Simulation summary

DFT-r2SCAN run on MnAg4Pt4 [Cm] (remark: doubtful: it includes the strain energy of another functional's geometry) finished: mixing energy relative to MnPt8 and MnAg8 in the I4/mmm structure = -22.14 meV atom⁻¹